First-principles data

When a (11-20) slab of Na6CoSe4 (sodium cobalt selenide) in No. 186 (terminated by Na (out of NaSe) over Se (out of NaSe) and Na, from the bulk band edges) is calculated with HSE06, the ionization potential is 4.22 eV.
When the (10-1) surface of AgTiF6 in P-1 (ending in half a plane of Ag over F, from the bulk band edges) is calculated with r2SCAN, the electron affinity is 7.75 eV.
We ran r2SCAN+rVV10 on the (011) surface of AgAlTeS in I212121 (ending in Ag over Te, from the bulk band edges) and found that its ionization potential is 5.44 eV.
We ran HSE06 on the ordered SrSe0.2S0.8(31-2) surface in No. 12 (terminated by Sr5SeS4 over Sr5SeS4, from the bulk band edges) and found that its ionization potential is 5.10 eV.
We ran r2SCAN with HSE06 band edges on a Va_Al center in aluminum tantalate in No. 12 (remark: further charges may be stable) and found that its zero phonon line (electron capture at charge -2) is 3.17 eV, its relaxation energy (electron capture at charge -2) is 1.32 eV, its mean phonon energy (electron capture at charge -2) is 65 meV, its lower bound on the Huang Rhys factor (electron capture at charge -2) is 20.2, its classical barrier to nonradiative capture (electron capture at charge -2) is 0.65 eV and its emission peak if radiative (electron capture at charge -2) is 1.85 eV.
We ran r2SCAN+rVV10 on a (20-1) slab of Ba3Cu2As4 (barium copper arsenide) in No. 12 (terminated by BaAs over As) and found that its tensile surface stress averaged over directions is 0.2 N/m.
When the (010) surface of K2CdSb(SH)S3 in P-1 (ending in K over K and S) is calculated with r2SCAN+rVV10, the tensile surface stress averaged over directions is 0.1 N/m.
We ran r2SCAN on the Ru–Tb antisite pair in pyrochlore terbium ruthenate (charge: 0) and found that its energy to exchange two nearby atoms is 3.33 eV.